Relaxed structures from a DFT study of these cases:
- MoCl5 adsorbed on a full inhibitor layer of 2,2,6,6-tetramethyl-3,5-heptanedione (enol) (bound by Hthd → C11H19O2* + ½ H2; 1.7 per nm²) on bare TiN(100)
- MoCl5 adsorbed on a full inhibitor layer of 2,2,6,6-tetramethyl-3,5-heptanedione (enol) (bound by Hthd → C11H19O2* + ½ H2; 1.7 per nm²), less one molecule per cell, on bare TiN(100)
- the reaction MoCl5 → MoCl4* + Cl* at a full inhibitor layer of 2,2,6,6-tetramethyl-3,5-heptanedione (enol) (bound by Hthd → C11H19O2* + ½ H2; 1.7 per nm²), less one molecule per cell, on bare TiN(100)

They can include metastable forms and reference structures, such as a clean host or a free molecule. Learned potentials proposed many of the starting structures, and made any amorphous part.

A slab (C22Cl5H38MoN80O4Ti80, net moment 1 μB), relaxed in r2SCAN+rVV10 with the first 80 atoms held:
230
Lattice="13.3585 0 0 0 13.3585 0 0 0 25" pbc="T T F"
N 0 0 6
N 6.679 0 6
Ti 4.676 0.668 6
Ti 11.355 0.668 6
N 2.672 1.336 6
N 9.351 1.336 6
Ti 0.668 2.004 6
Ti 7.347 2.004 6
N 5.343 2.672 6
N 12.023 2.672 6
Ti 3.34 3.34 6
Ti 10.019 3.34 6
N 1.336 4.008 6
N 8.015 4.008 6
Ti 6.011 4.676 6
Ti 12.691 4.676 6
N 4.008 5.343 6
N 10.687 5.343 6
Ti 2.004 6.011 6
Ti 8.683 6.011 6
N 0 6.679 6
N 6.679 6.679 6
Ti 4.676 7.347 6
Ti 11.355 7.347 6
N 2.672 8.015 6
N 9.351 8.015 6
Ti 0.668 8.683 6
Ti 7.347 8.683 6
N 5.343 9.351 6
N 12.023 9.351 6
Ti 3.34 10.019 6
Ti 10.019 10.019 6
N 1.336 10.687 6
N 8.015 10.687 6
Ti 6.011 11.355 6
Ti 12.691 11.355 6
N 4.008 12.023 6
N 10.687 12.023 6
Ti 2.004 12.691 6
Ti 8.683 12.691 6
Ti 0 0 8.112
Ti 6.679 0 8.112
N 4.676 0.668 8.112
N 11.355 0.668 8.112
Ti 2.672 1.336 8.112
Ti 9.351 1.336 8.112
N 0.668 2.004 8.112
N 7.347 2.004 8.112
Ti 5.343 2.672 8.112
Ti 12.023 2.672 8.112
N 3.34 3.34 8.112
N 10.019 3.34 8.112
Ti 1.336 4.008 8.112
Ti 8.015 4.008 8.112
N 6.011 4.676 8.112
N 12.691 4.676 8.112
Ti 4.008 5.343 8.112
Ti 10.687 5.343 8.112
N 2.004 6.011 8.112
N 8.683 6.011 8.112
Ti 0 6.679 8.112
Ti 6.679 6.679 8.112
N 4.676 7.347 8.112
N 11.355 7.347 8.112
Ti 2.672 8.015 8.112
Ti 9.351 8.015 8.112
N 0.668 8.683 8.112
N 7.347 8.683 8.112
Ti 5.343 9.351 8.112
Ti 12.023 9.351 8.112
N 3.34 10.019 8.112
N 10.019 10.019 8.112
Ti 1.336 10.687 8.112
Ti 8.015 10.687 8.112
N 6.011 11.355 8.112
N 12.691 11.355 8.112
Ti 4.008 12.023 8.112
Ti 10.687 12.023 8.112
N 2.004 12.691 8.112
N 8.683 12.691 8.112
Ti 4.679 0.659 10.216
Ti 11.385 0.683 10.229
N 2.667 1.339 10.228
N 9.357 1.33 10.239
Ti 0.643 1.997 10.224
Ti 7.346 2.002 10.218
N 5.342 2.672 10.232
Ti 3.333 3.334 10.222
Ti 10.039 3.332 10.211
N 1.335 4.007 10.238
N 8.023 4.011 10.234
Ti 6.015 4.684 10.202
Ti 12.695 4.673 10.237
N 4.001 5.348 10.234
N 10.684 5.348 10.244
Ti 1.984 6.026 10.212
Ti 8.668 6.043 10.227
Ti 4.708 7.358 10.216
Ti 11.372 7.364 10.231
N 2.669 8.017 10.237
Ti 0.632 8.675 10.22
Ti 3.35 10.016 10.209
Ti 10.015 9.987 10.244
N 1.333 10.686 10.237
Ti 6.031 11.326 10.219
Ti 12.681 11.356 10.237
N 4.008 12.022 10.231
Ti 1.979 12.711 10.206
Ti 8.686 12.674 10.221
N 6.682 13.35 10.235
N 12.024 2.678 10.264
N 6.681 6.685 10.269
N 13.355 6.676 10.264
N 9.348 8.014 10.277
N 5.347 9.349 10.27
N 12.018 9.359 10.278
N 8.023 10.677 10.276
N 10.688 12.02 10.25
N 13.357 13.356 10.265
Ti 7.339 8.684 10.365
Ti 6.672 0.014 12.226
Ti 2.691 1.343 12.22
Ti 9.344 1.34 12.225
Ti 5.343 2.663 12.221
Ti 1.333 4.013 12.235
Ti 8.008 3.995 12.217
Ti 4.003 5.327 12.216
Ti 10.695 5.323 12.231
Ti 2.664 8.013 12.215
Ti 1.331 10.7 12.217
Ti 4.01 12.028 12.212
Ti 10.71 12.026 12.246
N 11.343 0.654 12.332
N 0.694 2.026 12.305
N 10.002 3.344 12.334
N 5.997 4.634 12.297
N 12.691 4.676 12.347
N 2.022 6.009 12.326
N 8.68 5.978 12.32
N 4.647 7.334 12.316
N 11.361 7.334 12.299
N 0.694 8.699 12.319
N 3.303 10.035 12.303
N 10.025 10.03 12.345
N 5.997 11.372 12.323
N 2.027 12.69 12.304
N 8.69 12.715 12.334
Ti 0.021 0.022 12.426
N 4.677 0.665 12.377
N 7.346 2.003 12.386
Ti 12.019 2.661 12.428
N 3.343 3.341 12.382
Ti 6.652 6.639 12.414
Ti 13.356 6.681 12.428
Ti 9.383 7.991 12.405
N 7.342 8.681 12.429
Ti 5.301 9.357 12.413
Ti 8.021 10.739 12.401
N 12.701 11.366 12.353
Ti 12.042 9.357 12.471
O 0.237 0.227 14.369
O 11.974 2.543 14.363
O 0.043 6.769 14.366
O 12.114 9.339 14.431
H 2.97 1.04 14.59
H 1.739 4.904 14.61
Mo 7.208 8.589 14.637
H 2.352 12.106 14.629
Cl 6.432 6.285 14.812
Cl 9.486 7.723 14.809
Cl 4.93 9.442 14.813
Cl 7.975 10.917 14.832
H 9.42 2.388 14.923
H 10.62 4.555 14.907
H 2.909 7.015 15.018
H 10.633 11.285 15.069
H 12.274 11.922 15.29
C 0.479 0.65 15.545
C 12.006 2.332 15.617
C 1.401 4.816 15.648
C 0.284 7.067 15.58
C 2.892 1.084 15.683
H 0.44 4.3 15.661
C 12.324 9.205 15.679
C 2.105 12.086 15.692
H 1.263 11.404 15.815
C 11.403 11.524 15.808
H 2.714 2.118 15.976
C 9.592 2.271 15.999
C 10.762 4.478 15.989
H 3.86 0.761 16.074
C 2.68 6.913 16.085
C 1.779 0.145 16.182
H 9.643 1.205 16.235
C 12.989 1.538 16.222
H 2.13 4.207 16.186
C 13.073 8.157 16.237
H 2.961 11.682 16.236
H 11.651 5.055 16.254
C 1.33 6.202 16.291
C 10.884 3.007 16.406
H 8.737 2.703 16.524
H 9.9 4.942 16.47
H 3.492 6.337 16.536
H 2.683 7.911 16.526
H 11.004 12.297 16.468
H 9.661 9.607 16.586
C 11.746 10.274 16.619
Cl 7.158 8.56 17.027
H 13.105 1.621 17.291
H 13.262 8.228 17.295
C 10.472 9.736 17.291
H 0.382 10.802 17.409
C 1.76 0.2 17.711
C 1.056 6.048 17.79
H 10.654 8.778 17.782
C 12.725 10.623 17.754
C 11.066 2.912 17.918
H 0.054 5.657 17.975
H 10.145 10.453 18.05
H 1.686 1.226 18.076
H 0.93 12.984 18.124
H 2.689 13.138 18.1
H 11.989 3.401 18.241
H 1.78 5.352 18.219
H 11.087 1.874 18.258
H 1.162 6.991 18.327
H 12.365 11.526 18.254
H 10.234 3.411 18.416
H 12.759 9.834 18.507

A slab (C22H38N80O4Ti80), relaxed in r2SCAN+rVV10 with the first 80 atoms held:
224
Lattice="13.3585 0 0 0 13.3585 0 0 0 25" pbc="T T F"
N 0 0 6
N 6.679 0 6
Ti 4.676 0.668 6
Ti 11.355 0.668 6
N 2.672 1.336 6
N 9.351 1.336 6
Ti 0.668 2.004 6
Ti 7.347 2.004 6
N 5.343 2.672 6
N 12.023 2.672 6
Ti 3.34 3.34 6
Ti 10.019 3.34 6
N 1.336 4.008 6
N 8.015 4.008 6
Ti 6.011 4.676 6
Ti 12.691 4.676 6
N 4.008 5.343 6
N 10.687 5.343 6
Ti 2.004 6.011 6
Ti 8.683 6.011 6
N 0 6.679 6
N 6.679 6.679 6
Ti 4.676 7.347 6
Ti 11.355 7.347 6
N 2.672 8.015 6
N 9.351 8.015 6
Ti 0.668 8.683 6
Ti 7.347 8.683 6
N 5.343 9.351 6
N 12.023 9.351 6
Ti 3.34 10.019 6
Ti 10.019 10.019 6
N 1.336 10.687 6
N 8.015 10.687 6
Ti 6.011 11.355 6
Ti 12.691 11.355 6
N 4.008 12.023 6
N 10.687 12.023 6
Ti 2.004 12.691 6
Ti 8.683 12.691 6
Ti 0 0 8.112
Ti 6.679 0 8.112
N 4.676 0.668 8.112
N 11.355 0.668 8.112
Ti 2.672 1.336 8.112
Ti 9.351 1.336 8.112
N 0.668 2.004 8.112
N 7.347 2.004 8.112
Ti 5.343 2.672 8.112
Ti 12.023 2.672 8.112
N 3.34 3.34 8.112
N 10.019 3.34 8.112
Ti 1.336 4.008 8.112
Ti 8.015 4.008 8.112
N 6.011 4.676 8.112
N 12.691 4.676 8.112
Ti 4.008 5.343 8.112
Ti 10.687 5.343 8.112
N 2.004 6.011 8.112
N 8.683 6.011 8.112
Ti 0 6.679 8.112
Ti 6.679 6.679 8.112
N 4.676 7.347 8.112
N 11.355 7.347 8.112
Ti 2.672 8.015 8.112
Ti 9.351 8.015 8.112
N 0.668 8.683 8.112
N 7.347 8.683 8.112
Ti 5.343 9.351 8.112
Ti 12.023 9.351 8.112
N 3.34 10.019 8.112
N 10.019 10.019 8.112
Ti 1.336 10.687 8.112
Ti 8.015 10.687 8.112
N 6.011 11.355 8.112
N 12.691 11.355 8.112
Ti 4.008 12.023 8.112
Ti 10.687 12.023 8.112
N 2.004 12.691 8.112
N 8.683 12.691 8.112
N 6.682 0 10.238
Ti 4.679 0.664 10.223
Ti 11.382 0.678 10.229
N 2.667 1.34 10.24
N 9.356 1.332 10.241
Ti 0.641 1.994 10.228
Ti 7.343 2.008 10.223
N 5.341 2.672 10.238
Ti 3.338 3.342 10.226
Ti 10.038 3.326 10.216
N 1.333 4.006 10.244
N 8.021 4.006 10.238
Ti 6.011 4.676 10.218
Ti 12.691 4.674 10.242
N 4.001 5.346 10.238
N 10.689 5.345 10.243
Ti 1.984 6.024 10.217
Ti 8.683 6.009 10.224
N 6.681 6.679 10.238
Ti 4.68 7.343 10.221
Ti 11.382 7.358 10.226
N 2.667 8.019 10.241
N 9.356 8.012 10.241
Ti 0.64 8.673 10.226
Ti 7.343 8.687 10.221
N 5.341 9.351 10.238
Ti 3.34 10.021 10.224
Ti 10.039 10.006 10.217
N 1.334 10.685 10.243
N 8.022 10.685 10.238
Ti 6.012 11.355 10.218
Ti 12.69 11.356 10.241
N 4.001 12.024 10.238
N 10.689 12.025 10.244
Ti 1.984 12.704 10.216
Ti 8.685 12.688 10.226
N 12.023 2.675 10.267
N -0.001 6.675 10.266
N 12.024 9.355 10.266
N -0.001 13.355 10.267
Ti 6.678 0 12.232
Ti 2.682 1.338 12.228
Ti 9.341 1.333 12.228
Ti 5.344 2.672 12.232
Ti 1.332 4.012 12.237
Ti 8.007 4.011 12.226
Ti 4.014 5.341 12.226
Ti 10.688 5.34 12.232
Ti 6.679 6.68 12.232
Ti 2.681 8.017 12.226
Ti 9.342 8.013 12.226
Ti 5.344 9.35 12.232
Ti 1.335 10.691 12.232
Ti 8.008 10.689 12.227
Ti 4.015 12.019 12.226
Ti 10.69 12.018 12.237
N 11.333 0.653 12.325
N 0.689 2.019 12.325
N 9.997 3.345 12.34
N 2.025 6.008 12.343
N 11.332 7.333 12.322
N 0.691 8.697 12.322
N 9.997 10.022 12.343
N 2.026 12.685 12.34
Ti 0.003 0.01 12.425
N 4.677 0.668 12.39
N 7.346 2.004 12.39
Ti 12.02 2.662 12.424
N 3.342 3.341 12.391
N 6.011 4.676 12.39
N 12.689 4.676 12.352
N 8.681 6.01 12.39
Ti 0.001 6.689 12.42
N 4.676 7.348 12.391
N 7.346 8.683 12.391
Ti 12.021 9.341 12.419
N 3.342 10.02 12.39
N 6.011 11.354 12.39
N 12.692 11.354 12.351
N 8.68 12.689 12.391
O 0.071 0.128 14.384
O 11.953 2.546 14.383
O 0.047 6.795 14.381
O 11.974 9.238 14.378
H 1.661 4.927 14.739
H 10.351 11.106 14.738
H 2.721 0.241 14.827
H 9.306 2.432 14.838
H 10.614 4.54 14.851
H 1.413 11.493 14.852
H 2.744 7.067 15.175
H 9.288 8.969 15.205
C 0.165 0.408 15.618
C 11.865 2.269 15.619
C 0.112 7.041 15.622
C 11.923 9.004 15.623
H 11.679 11.759 15.712
H 0.361 4.28 15.752
C 1.303 4.831 15.767
C 10.734 11.214 15.757
C 2.594 0.366 15.907
C 9.437 2.312 15.918
C 10.693 4.47 15.938
C 1.338 11.567 15.94
H 2.585 1.433 16.141
H 9.448 1.246 16.155
H 11.585 5.017 16.249
C 2.485 6.978 16.235
C 12.696 1.34 16.263
H 2.035 4.245 16.328
C 12.701 8.025 16.262
C 9.556 9.072 16.261
H 0.447 11.021 16.255
H 10.018 11.811 16.326
H 8.577 2.771 16.413
C 10.741 2.998 16.367
H 9.822 4.961 16.379
C 1.154 6.221 16.397
C 10.889 9.831 16.4
H 2.211 11.076 16.378
C 1.292 13.039 16.363
H 3.457 13.267 16.401
H 3.293 6.434 16.733
H 2.424 7.981 16.662
H 9.622 8.075 16.701
H 8.754 9.623 16.76
H 12.698 1.341 17.34
H 12.707 8.03 17.339
C 10.862 2.911 17.886
C 0.827 6.077 17.884
C 11.232 9.99 17.882
C 1.178 13.132 17.883
H 13.2 5.629 18.032
H 12.22 10.438 18.016
H 1.249 0.805 18.232
H 10.794 1.881 18.239
H 11.807 3.334 18.236
H 0.234 12.711 18.238
H 10.049 3.475 18.35
H 1.992 12.568 18.345
H 1.567 5.429 18.359
H 0.849 7.036 18.403
H 11.214 9.036 18.411
H 10.498 10.644 18.358

A slab (C22Cl5H38MoN80O4Ti80, net moment 1 μB), relaxed in r2SCAN+rVV10 with the first 80 atoms held:
230
Lattice="13.3585 0 0 0 13.3585 0 0 0 25" pbc="T T F"
N 0 0 6
N 6.679 0 6
Ti 4.676 0.668 6
Ti 11.355 0.668 6
N 2.672 1.336 6
N 9.351 1.336 6
Ti 0.668 2.004 6
Ti 7.347 2.004 6
N 5.343 2.672 6
N 12.023 2.672 6
Ti 3.34 3.34 6
Ti 10.019 3.34 6
N 1.336 4.008 6
N 8.015 4.008 6
Ti 6.011 4.676 6
Ti 12.691 4.676 6
N 4.008 5.343 6
N 10.687 5.343 6
Ti 2.004 6.011 6
Ti 8.683 6.011 6
N 0 6.679 6
N 6.679 6.679 6
Ti 4.676 7.347 6
Ti 11.355 7.347 6
N 2.672 8.015 6
N 9.351 8.015 6
Ti 0.668 8.683 6
Ti 7.347 8.683 6
N 5.343 9.351 6
N 12.023 9.351 6
Ti 3.34 10.019 6
Ti 10.019 10.019 6
N 1.336 10.687 6
N 8.015 10.687 6
Ti 6.011 11.355 6
Ti 12.691 11.355 6
N 4.008 12.023 6
N 10.687 12.023 6
Ti 2.004 12.691 6
Ti 8.683 12.691 6
Ti 0 0 8.112
Ti 6.679 0 8.112
N 4.676 0.668 8.112
N 11.355 0.668 8.112
Ti 2.672 1.336 8.112
Ti 9.351 1.336 8.112
N 0.668 2.004 8.112
N 7.347 2.004 8.112
Ti 5.343 2.672 8.112
Ti 12.023 2.672 8.112
N 3.34 3.34 8.112
N 10.019 3.34 8.112
Ti 1.336 4.008 8.112
Ti 8.015 4.008 8.112
N 6.011 4.676 8.112
N 12.691 4.676 8.112
Ti 4.008 5.343 8.112
Ti 10.687 5.343 8.112
N 2.004 6.011 8.112
N 8.683 6.011 8.112
Ti 0 6.679 8.112
Ti 6.679 6.679 8.112
N 4.676 7.347 8.112
N 11.355 7.347 8.112
Ti 2.672 8.015 8.112
Ti 9.351 8.015 8.112
N 0.668 8.683 8.112
N 7.347 8.683 8.112
Ti 5.343 9.351 8.112
Ti 12.023 9.351 8.112
N 3.34 10.019 8.112
N 10.019 10.019 8.112
Ti 1.336 10.687 8.112
Ti 8.015 10.687 8.112
N 6.011 11.355 8.112
N 12.691 11.355 8.112
Ti 4.008 12.023 8.112
Ti 10.687 12.023 8.112
N 2.004 12.691 8.112
N 8.683 12.691 8.112
Ti 4.668 0.644 10.198
Ti 11.376 0.674 10.227
N 2.664 1.342 10.239
N 9.353 1.331 10.226
Ti 0.632 1.984 10.23
Ti 7.345 2.01 10.218
N 5.34 2.675 10.233
Ti 10.044 3.315 10.203
Ti 3.336 3.356 10.22
N 1.333 4.006 10.247
N 8.015 4.007 10.227
Ti 5.995 4.712 10.209
Ti 12.701 4.674 10.232
N 10.69 5.344 10.234
Ti 2.005 6.037 10.241
Ti 8.676 6.013 10.206
Ti 11.391 7.358 10.219
N 9.355 8.014 10.235
Ti 0.654 8.67 10.233
Ti 7.317 8.671 10.219
Ti 3.363 10.02 10.246
Ti 10.045 10.005 10.212
N 8.018 10.682 10.239
Ti 5.986 11.352 10.21
Ti 12.69 11.363 10.246
N 10.689 12.023 10.239
Ti 2.005 12.689 10.222
Ti 8.69 12.694 10.225
N 6.68 13.356 10.233
N 12.024 2.672 10.265
N 3.998 5.35 10.268
N 0.005 6.672 10.273
N 6.676 6.682 10.269
Ti 4.679 7.345 10.346
N 2.671 8.025 10.276
N 5.343 9.348 10.272
N 12.03 9.356 10.267
N 1.339 10.684 10.254
N 4.001 12.021 10.265
N 0.003 13.352 10.271
Ti 6.676 0.005 12.226
Ti 2.679 1.332 12.223
Ti 9.327 1.325 12.22
Ti 5.356 2.662 12.215
Ti 1.31 4 12.244
Ti 8.015 3.997 12.208
Ti 10.691 5.333 12.212
Ti 9.364 8.018 12.214
Ti 1.331 10.72 12.248
Ti 8.028 10.703 12.217
Ti 10.69 12.014 12.235
N 11.329 0.649 12.313
N 4.684 0.702 12.278
N 0.673 2.017 12.343
N 3.332 3.309 12.333
N 9.991 3.34 12.293
N 6.027 4.652 12.308
N 12.677 4.66 12.349
N 2.001 5.997 12.34
N 8.724 5.994 12.305
N 11.332 7.328 12.319
N 0.662 8.697 12.315
N 7.388 8.688 12.31
N 10.004 10.022 12.329
N 3.346 10.052 12.336
N 6.036 11.381 12.295
N 2.007 12.697 12.324
N 7.341 2.005 12.374
Ti 11.996 2.661 12.421
Ti 3.996 5.278 12.385
Ti 6.729 6.661 12.424
N 4.67 7.346 12.357
Ti 2.603 8.038 12.379
Ti 12.031 9.34 12.435
Ti 5.381 9.399 12.414
N 12.688 11.357 12.361
Ti 4.019 12.05 12.442
N 8.682 12.687 12.384
Ti -0.001 0.025 12.451
Ti 13.339 6.664 12.453
O 0.015 0.135 14.408
O 11.723 2.516 14.378
O 13.31 6.655 14.414
Mo 4.878 7.335 14.382
O 11.963 9.201 14.386
H 8.824 1.701 14.526
H 9.6 3.97 14.538
H 10.281 11.053 14.685
Cl 2.644 8.242 14.819
H 9.127 8.909 14.815
Cl 4.242 12.414 14.754
Cl 4.071 5.091 14.856
Cl 7.062 6.473 14.875
Cl 5.711 9.518 14.867
H 1.445 4.743 14.974
H 1.604 11.687 14.987
H 13.201 4.022 15.247
C 11.367 2.026 15.498
C 13.113 0.234 15.648
C 8.943 1.627 15.613
C 9.763 3.977 15.617
C 11.702 8.847 15.58
C 0.715 4.455 15.735
C 13.093 6.756 15.661
H 2.346 0.663 15.84
H 10.584 4.669 15.813
H 0.254 10.84 15.779
C 10.511 11.057 15.754
H 9.136 0.585 15.874
C 9.28 8.894 15.9
C 1.109 11.503 15.941
H 11.446 11.598 15.9
H 7.981 1.928 16.037
C 10.062 2.559 16.111
H 8.863 4.364 16.099
C 12.079 1.028 16.166
C 12.309 7.77 16.231
H 9.294 7.854 16.23
H 8.415 9.389 16.347
C 10.58 9.622 16.28
H 9.713 11.599 16.267
H 1.176 3.692 16.366
C 0.336 5.674 16.578
H 2.394 6.405 16.597
H 1.83 10.986 16.577
C 0.679 12.822 16.591
C 1.892 0.392 16.793
H 11.813 0.849 17.194
H 1.589 1.301 17.319
H 11.716 5.031 17.288
C 1.581 6.226 17.293
H 12.104 7.671 17.284
H 2.656 13.238 17.382
C 10.058 2.523 17.644
C 12.707 5.253 17.678
H 1.354 7.159 17.812
C 10.715 9.629 17.805
H 12.467 12.011 17.88
H 10.054 1.501 18.026
H 9.153 3.01 18.011
H 1.915 5.492 18.032
C 0.058 12.542 17.961
H 10.92 3.043 18.063
H 11.703 9.967 18.122
H 13.092 4.354 18.167
H 10.537 8.641 18.232
H 9.969 10.303 18.231
H 12.605 6.02 18.447
H 13.251 0.1 18.53
H 0.744 11.919 18.538
